Computed values

| formula | case | theory | remark | all-site mean magnitude of C_Q (e²qQ/h) for ¹⁷O [MHz] | mean absolute ¹⁷O quadrupolar coupling constant C_Q over the 67 sites coordinated by 3 metal atoms [MHz] | mean absolute ¹⁷O quadrupolar coupling constant C_Q over the 29 sites coordinated by 4 metal atoms [MHz] |
|---|---|---|---|---|---|---|
| InGaZnO₄ (amorphous, low density, 5.24 g/cm³) | 96 O atoms, non-defective cell, melt-quench realization 1 | r2SCAN | such values missed their lab check; a learned potential made the glass | 4.16 | 4.80 | 2.67 |